First-principles data

| formula | space group | theory | shear modulus μ [GPa] | Young's modulus [GPa] |
|---|---|---|---|---|
| lanthanum disilicide (LaSi2) | P42/mmc, No. 131 | r2SCAN meta-GGA | 38 | 98 |
| Gd2Hf3 | Cmcm | r2SCAN meta-GGA | 34 | 87 |
| Hf6 K2 N3 S6 | P-31m, No. 162 | r2SCAN meta-GGA | 50 | 124 |
| Al1 Cu1 Ge1 P4 Si1 | I-4, No. 82 | r2SCAN meta-GGA | 60 | 149 |
| Ir1 Ru3 | R-3m, No. 166 | r2SCAN meta-GGA | 209 | 524 |
| Be3 Se4 Zn1 | I-42m, No. 121 | r2SCAN+rVV10 | 48 | 120 |
| Ir5 Nb3 | Fmm2, No. 42 | r2SCAN meta-GGA | 149 | 382 |
| Br3 N1 Tb2 | C2/m, No. 12 | r2SCAN+rVV10 | 18 | 44 |
| Au1 Fe2 | I41/amd, No. 141 | r2SCAN meta-GGA | 50 | 135 |
| Gd1 Na1 O2 | I41/amd, No. 141 | r2SCAN meta-GGA | 56 | 141 |
| Ba1 Ge2 La9 S8 | R-3m, No. 166 | r2SCAN meta-GGA | 41 | 104 |
| ScCuBe3Zn | P-6m2 | r2SCAN meta-GGA | 88 | 210 |